Calculated properties

CoLaSb$_2$ (space group #129), (101) surface plane, 11.9 Å film / HSE03 (remark: doubtful) / electron work function: 4.16 eV
CoNi$_4$Pd (space group #156) / EAM (force field) / average volume per atom: 11.8 Å³/atom
Ga$_4$S$_3$Se (space group #12), 2D sheet, 2 layers / r2SCAN+D3(BJ) / average electron effective mass: 0.24 m₀
MgV2O5 (space group Cmcm) / TASK / largest local magnetic moment (spin contribution): 1.127 Bohr magnetons
magnesium orthosilicate (Mg$_2$SiO$_4$) (space group #36), Sn$_{\mathrm{Mg}}$ center (4-fold site), 1 in 20 / hybrid DFT (HSE06) / lattice constant a: 2.787 Å / unit cell dimension b: 9.471 Å / c lattice constant: 9.415 Å / lattice volume change on a per-atom basis: 2.699 %
GeN$_2$SiV$_4$ (space group #187), neutral Va$_{\mathrm{V}}$ center (site 2 of 2), 32-atom cell / hybrid DFT (HSE06) (remark: doubtful: the k-mesh, or the interpolation on it, may be too coarse) / density of states within about 0.4 eV of the Fermi energy: 0.497 states/eV per atom
AlMg$_4$Sc$_5$ (space group #123), (110) surface plane, 9.9 Å film / hybrid DFT (HSE06) / theoretical band gap: 0.00 eV
TaTi$_8$ (space group #139) / r2SCAN+D3(BJ) / density of states within about 0.2 eV of the Fermi energy: 1.458 states/eV per atom
ZrTa2C3 (space group C2/c) / r2SCAN+SOC / density of states within about 0.4 eV of the Fermi energy: 0.274 states/eV per atom
B$_2$Rh$_2$Sr (space group #70), (010) surface plane, 9.3 Å film / PET-OMat-S (machine-learned potential) / specific surface energy: 1.30 J m-2
germanium (Ge) / DFT (r2SCAN) / longitudinal acoustic velocity (polycrystalline average): 5.254 km s⁻¹ / S-wave velocity of the polycrystalline material: 3.235 km s⁻¹ / Θ$_D$ (elastic): 374.4 K [expt.: longitudinal speed of sound 5.18 km/s (293 K), transverse speed of sound 3.1 km/s (293 K), Debye temperature 374 K (pure)]
Ba$_5$Pd$_2$Sn (space group #69), K$_{\mathrm{Ba}}$ center (site 3 of 3), 1 in 20 / DFT (LDA) / theoretical electronic gap between occupied and empty levels: 0.000 eV
CaGe$_2$O$_5$ (space group #55), Ga$_{\mathrm{Ge}}$ center (5-fold site), 1 in 8 / r2SCAN+rVV10 / cell spin magnetic moment: 1 Bohr magnetons / largest local magnetic moment (spin contribution): 0.240 Bohr magnetons
Sc$_3$Sn (space group #221), (111) surface plane, 10.3 Å film / DFT-PBEsol / specific surface energy: 1.22 J m-2
12H-cadmium iodide (space group #164), 2D sheet, 2 layers / rev-vdW-DF2 / energy of cleavage: 0.22 J m-2
Mg2NiAg (space group Fm-3m), (110) surface, 4.5 Å film / DFT (r2SCAN) / average distance from each atom to its closest neighbor: 2.620 Å / slab thickness d between the centres of the outermost atoms: 2.622 Å / shortest interatomic distance: 2.583 Å
As$_3$In$_4$P (space group #31), neutral Vac$_{\mathrm{As}}$ center (site 2 of 3), 32-atom cell / hybrid DFT (HSE06) / theoretical largest spacing between adjacent energy levels near the Fermi level: 0.330 eV / theoretical electronic gap between occupied and empty levels: 0.000 eV
Bi$_3$PSc$_4$ (space group #65) / DFT-PBEsol / density of states within about 0.4 eV of the Fermi energy: 0.319 states/eV per atom
Al$_2$As$_3$In (space group #9), (010) surface plane, 6.2 Å film / r2SCAN+D4 / E$_{vac}$ − E$_{CBM}$: 4.60 eV
SrMgBiI (space group R-3m), sheet, 1 layer / HLE17 / theoretical band gap: 1.73 eV
ScAgSn2Se4 (space group P2/m), Co substituting for Ag, 1 in 4 / hybrid DFT (HSE06) (remark: doubtful: the cells may differ in a second way, such as a distortion that only some of them made, so their differences needn't come from the stated change) / theoretical largest spacing between adjacent energy levels near the Fermi level: 0.757 eV / theoretical electronic gap between occupied and empty levels: 0.757 eV
Hf$_3$Si$_2$, (101) slab, about 8 Å thick, with Ta for the outermost Hf / DFT (r2SCAN) / density of states within about 0.2 eV of the Fermi energy: 0.648 states/eV per atom
Cd$_4$HgTe$_5$ (space group #119), (100) surface plane, 9.2 Å film / DFT (r2SCAN) / E$_{vac}$ − E$_{CBM}$: 3.93 eV
RuV$_3$Zr$_2$ (space group #194), (10$\bar{1}$0) surface plane, 4.5 Å film / PET-OMAD-S (machine-learned potential) / specific surface energy: 2.20 J m-2
Y2Pt4Al3Ge (space group P-4m2), neutral Y vacancy, 30-atom cell, from the pure elements / r2SCAN+SOC (remark: doubtful: it includes the strain energy of another functional's geometry) / E$_f$: 4.22 eV
Cr$_2$ScTe$_4$ (space group #12), (001) surface plane, 12.2 Å film / HSE12s / density of states within about 0.2 eV of the Fermi energy: 0.186 states/eV per atom / spin polarisation of the electronic states near the Fermi level: 95.73 % / largest local magnetic moment (spin contribution): 3.814 Bohr magnetons
Pd$_3$S$_8$V$_2$ (space group #164), 2D sheet, 2 layers / r2SCAN+D3(BJ)-ATM / E$_{vac}$ − E$_{CBM}$: 5.40 eV
Au$_4$InSi (space group #2), (100) surface plane, 8.9 Å film / DFT (r2SCAN) (remark: doubtful: the cells may differ in a second way, such as a distortion that only some of them made, so their differences needn't come from the stated change) / electron work function: 4.77 eV
orthorhombic ordered LaSe0.5S0.5Te2 (space group Amm2), freestanding sheet, 2L / r2SCAN+D3(BJ) / density of states within about 0.2 eV of the Fermi energy: 0.162 states/eV per atom
Pd$_5$Te (space group #12) / vdW-DF3-opt2 (remark: doubtful: the average over energy may be far from the value at the Fermi level itself, and can even change the other way) / density of states within about 0.4 eV of the Fermi energy: 0.847 states/eV per atom
Pr$_3$Tl (space group #221), neutral Vac$_{\mathrm{Tl}}$ center, 32-atom cell / DFT-PBEsol (remark: doubtful) / cell spin magnetic moment: 63.61 Bohr magnetons
Mo$_2$O$_9$Zn$_3$ (space group #11), S$_{\mathrm{O}}$ center (site 5 of 7), 1 in 36 / r2SCAN+D3(BJ) / substitutional energy: 2.46 eV